Calculated properties

Task: estimate the MPB, on r²SCAN with the gap of HSE06 result for MgBeP₂S₆ (#163).
Answer: min. wavelength for anomalous dispersion (negative β_2) in a waveguide 592 nm

Task: estimate the MPB, on r²SCAN with the gap of G0W0@r²SCAN result for HfSiO4 (I41/amd) (gap: G0W0).
Answer: min. wavelength for anomalous dispersion (negative β_2) in a waveguide 479 nm